First-principles data

Q: What does r2SCAN give for Al2CaCu2(100) (No. 139) (8.3 Å film)?
A: The mean distance to the nearest neighbour is 2.544 Å, the distance between the film's outermost nuclei is 7.208 Å and the shortest distance between two atoms is 2.391 Å.

Q: What does r2SCAN give for AgMo5(100) (No. 10) (8.0 Å film)?
A: The mean distance to the nearest neighbour is 2.532 Å, the distance between the film's outermost nuclei is 6.640 Å and the shortest distance between two atoms is 2.372 Å.

Q: What does HSE06 give for NiAs-type barium oxide(11-20) (3.7 Å film)?
A: The mean distance to the nearest neighbour is 2.524 Å, the distance between the film's outermost nuclei is 1.972 Å and the shortest distance between two atoms is 2.524 Å.

Q: What does r2SCAN give for AlFe4Si2V(11-20) (No. 166) (5.9 Å film)?
A: The mean distance to the nearest neighbour is 2.359 Å, the distance between the film's outermost nuclei is 4.199 Å and the shortest distance between two atoms is 2.329 Å.

Q: What does r2SCAN give for AlC2GeNb4(11-20) (No. 187) (4.7 Å film)?
A: The mean distance to the nearest neighbour is 2.254 Å, the distance between the film's outermost nuclei is 3.605 Å and the shortest distance between two atoms is 2.058 Å.

Q: What does r2SCAN give for AsRh2SiSr(100) (No. 107) (4.1 Å film)?
A: The mean distance to the nearest neighbour is 2.472 Å, the distance between the film's outermost nuclei is 2.581 Å and the shortest distance between two atoms is 2.299 Å.

Q: What does r2SCAN give for AgBiSn(10-11) (No. 166) (11.5 Å film)?
A: The mean distance to the nearest neighbour is 2.875 Å, the distance between the film's outermost nuclei is 9.945 Å and the shortest distance between two atoms is 2.789 Å.

Q: What does r2SCAN+D3(BJ) give for a 2D sheet of Ga3InSSe3 (No. 6) (1 layer)?
A: The mean distance to the nearest neighbour is 2.432 Å, the height between the outermost atoms is 5.082 Å, the lattice constant a is 3.767 Å and the lattice constant b is 6.535 Å.

Task: estimate the PBEsol result for a slab cut parallel to the (001) plane of AuBaMg2 (about 13 Å thick (on the ordered crystal's own axes), with Cd for the outermost Mg).
Answer: mean distance to the nearest neighbour 2.915 Å, height between the outermost atoms 11.17 Å and distance from a replaced site to the nearest atom of the rest of the film 2.841 Å

Task: estimate the r2SCAN result for the (010) surface of Cr2O3 (Immm) (3.9 Å film) (remark: not the ground state).
Answer: mean distance to the nearest neighbour 1.928 Å, distance between the film's outermost nuclei 2.184 Å and shortest distance between two atoms 1.899 Å

Q: What does r2SCAN give for ScSnY(101) (No. 129) (7.7 Å film)?
A: The mean distance to the nearest neighbour is 2.989 Å, the distance between the film's outermost nuclei is 5.926 Å and the shortest distance between two atoms is 2.918 Å.

Q: What does HSE06 give for pyroxene-type BiGaO3(001) (9.9 Å film)?
A: The mean distance to the nearest neighbour is 1.886 Å, the distance between the film's outermost nuclei is 7.672 Å and the shortest distance between two atoms is 1.735 Å.

Task: estimate the PBEsol result for a slab cut parallel to the (0001) plane of HfPd3 (about 12 Å thick, with Ni for the outermost Pd).
Answer: mean distance to the nearest neighbour 2.632 Å, height between the outermost atoms 8.781 Å and distance from a replaced site to the nearest atom of the rest of the film 2.519 Å

Q: What does PBEsol give for Cu2P2U(11-20) (No. 164) (3.8 Å film)?
A: The mean distance to the nearest neighbour is 2.352 Å, the distance between the film's outermost nuclei is 2.081 Å and the shortest distance between two atoms is 2.272 Å.

Q: What does HSE06+D3 give for a 2D sheet of In2Te5 (diindium pentatelluride) (No. 12) (1 layer)?
A: The mean distance to the nearest neighbour is 2.802 Å, the height between the outermost atoms is 4.051 Å, the lattice constant a is 4.309 Å and the lattice constant b is 16.78 Å.

Task: estimate the PBEsol result for a slab cut parallel to the (001) plane of MoSi2 (molybdenum disilicide) (about 8 Å thick, with Al for the outermost Si).
Answer: mean distance to the nearest neighbour 2.586 Å, height between the outermost atoms 6.558 Å and distance from a replaced site to the nearest atom of the rest of the film 2.609 Å